Computed values

Cu3Au-type MnPt₃, Ir_Pt, 1 out of 24 | r²SCAN (remark: doubtful) | net spin moment of the cell 35.43 μB
Ir₃La₂MnP₄ (P-4m2, No. 115), Mo_Mn, 1 out of 4 | r²SCAN | lattice constant a 4.230 Å | lattice constant c 9.679 Å | change in volume per atom 3.179 %
ordered W₀.₅Mo₀.₅GeSi (P4/mmm, No. 123) | GGA-PBEsol | energy of formation -0.32 eV per atom
AlAs₇Ga₄In₂ (R3m, No. 160), neutral Al_Ga (site 1 of 4), 56-atom supercell | LDA | theoretical gap between filled and empty levels 0.000 eV
CoPdPt2Cu10 (Pm) | GGA-PBEsol | volume 12.3 Å³ per atom
CsNb₃O₁₀Sr₂ (P4/mmm, No. 123), Ir_Nb (6-fold site), 1 out of 6 | r²SCAN | theoretical widest gap near the Fermi level 0.566 eV | theoretical gap between filled and empty levels 0.163 eV
GeBi2Se4 (R-3m), Ti substituting for Bi, 1 in 8 | HSE06 | theoretical gap between filled and empty levels 0.676 eV | net spin moment of the cell 1 μB | largest spin moment on one atom 0.927 μB
Ru₃ScSn₂ (P-3m1, No. 164) | MACE-MPA-0 (machine-learned potential) | volume 16.6 Å³ per atom